Simulation summary

Al3Zr (zirconium trialuminide) (space group Pm-3m, No. 221)
functional: RPBE + defect scattering theory
remark: not checked against measurements; this defect holds the excess only below a site fraction of about 8e-04 at 400 °C
residual resistivity per at.% excess Zr in the dilute limit, with Al vacancies as the compensating defect: 19.9 uOhm cm